At the PBEsol level, orthorhombic NiSiP₂ (space group Ima2) shows an average DOS within approximately ±0.4 eV of the Fermi level of 0.473 states/eV per atom and an energy relative to the P4̄m2 ordering of 37.38 meV atom⁻¹.
At the r2SCAN level, monoclinic Ba₂CuAuAs₂ (space group C2/m) (+0.75% shear strain between [010] and [100]) shows an average DOS within approximately ±0.4 eV of the Fermi level of 0.139 states/eV per atom.
At the PBEsol level, AgCu2O4 (space group Imma) (-1.5% biaxial strain in the (010) plane) shows an average DOS within approximately ±0.4 eV of the Fermi level of 0.464 states/eV per atom, a strain energy of 2.742 meV atom⁻¹ and an average of the two in-plane principal stresses (tension taken as positive) of -2.018 GPa.
According to vdW-DF3-opt2, cubic SnSTe (space group F4̄3m) (on the lattice of ReSTe) has an average DOS within approximately ±0.4 eV of the Fermi level of 0.315 states/eV per atom.
According to rVV10, CO2 (space group Fm-3m) (at 6 GPa) has an average DOS within approximately ±0.4 eV of the Fermi level of 0.730 states/eV per atom and a H − H(Cmce) of 3330 meV atom⁻¹.
According to r2SCAN, orthorhombic TaV₃Au₈ (space group Immm) has an average DOS within approximately ±0.4 eV of the Fermi level of 0.659 states/eV per atom, an electron spin polarization in an energy window around E_F of 21.48 % and a largest local spin magnetic moment μ_spin of 2.416 μB.
According to HSE06, InGa2Sb3As6 (space group P3m1) (on the lattice of InGa2Al3As6) has an average DOS within approximately ±0.4 eV of the Fermi level of 0.323 states/eV per atom.
According to MVS, W4NiRhAl6 (space group P-3m1) has an average DOS within approximately ±0.4 eV of the Fermi level of 0.304 states/eV per atom.
According to vdW-DF3-opt1, trigonal NbWMn₄ (space group P3̄m1) (+3% biaxial strain in the (0001) plane) (remark: doubtful: the average over energy may be far from the value at the Fermi level itself, and can even change the other way) has an average DOS within approximately ±0.4 eV of the Fermi level of 1.470 states/eV per atom.
At the mTASK level, triclinic C₁₂H₁₀AgN₁₂ (space group P1̄) shows an average DOS within approximately ±0.4 eV of the Fermi level of 0.080 states/eV per atom.
At the r2SCAN level, monoclinic NiVO₄ (space group P2/c) (at 6 GPa) shows an average DOS within approximately ±0.4 eV of the Fermi level of 0.282 states/eV per atom, an electron spin polarization in an energy window around E_F of 84.70 % and a largest local spin magnetic moment μ_spin of 0.880 μB.
At the PBEsol level, BaSrGa2 (space group C2) shows an average DOS within approximately ±0.4 eV of the Fermi level of 0.766 states/eV per atom and an energy relative to the Cmcm ordering of 2.588 meV atom⁻¹.
At the r²SCAN+rVV10 level, Nb2Ni (space group Fmmm) (Fmm2 order) shows an average DOS within approximately ±0.4 eV of the Fermi level of 0.823 states/eV per atom and an energy relative to the Fmmm ordering of 0.000 meV atom⁻¹.
According to PBEsol, GeV5C5Sn (space group Pmm2) has an average DOS within approximately ±0.4 eV of the Fermi level of 0.798 states/eV per atom, an electron spin polarization in an energy window around E_F of 12.07 % and a largest local spin magnetic moment μ_spin of 0.986 μB.
At the PBEsol level, rhombohedral VO (space group R3̄m) (started as R-3m) shows an average DOS within approximately ±0.4 eV of the Fermi level of 0.669 states/eV per atom.
At the LDA level, monoclinic Hf₅TiC₂N₄ (space group C2/m) shows an average DOS within approximately ±0.4 eV of the Fermi level of 0.286 states/eV per atom.